{"formula": "hydroxylated (101) face of α-cristobalite SiO2 with 4.9 OH nm⁻² present as single silanols", "case": "band of the antisymmetric deformation of CH3 bonded to Si (6 modes per cell) at the reacting site before the step O-SiMe3* + SiH(NMe2)3 → O-SiH(NMe2)2* + SiMe3(NMe2) (earlier: SiMe3(NMe2) binds at O-H and loses NMe2 as HNMe2), lateral cell size 1.6 nm²", "xc": "r2SCAN+rVV10", "remark": "such values missed their lab check in r2SCAN+rVV10", "mean harmonic wavenumber weighted by IR intensity [cm-1]": 1455, "harmonic wavenumber ν̃ of the deuterated analogue (D instead of H) [cm-1]": 1049}
{"formula": "bare silicon (001) surface with a 2×1 reconstruction", "case": "band of the symmetric stretch of H bonded to Ge and Si (one mode per cell) at the reacting site after the step Ge2H6(g) → Ge2H5* + H* (at neighbouring atoms of two dimers in one row (bare Si and bare Ge)), lateral cell size 2.4 nm²", "xc": "r2SCAN+rVV10", "remark": "the product may have lower forms", "harmonic frequency [cm-1]": 935, "harmonic wavenumber ν̃ of the deuterated analogue (D instead of H) [cm-1]": 666}
{"formula": "amorphous Si3N4 surface carrying 4.3 × 10¹⁴ NH2/cm² and 4.3 × 10¹⁴ NH/cm²", "case": "band of the symmetric N-H stretch of hydrogen-bonded NH2 bonded to Si (mixed with the antisymmetric N-H stretch of weakly hydrogen-bonded NH2 bonded to Si; one mode per cell) at the reacting site before the step N-H* + SiMe3(NMe2) → N-SiMe3* + HNMe2, lateral cell size 1.2 nm²", "xc": "r2SCAN+rVV10", "remark": "such values missed their lab check in r2SCAN+rVV10; one small patch, and a learned potential made the glass", "harmonic frequency [cm-1]": 3519}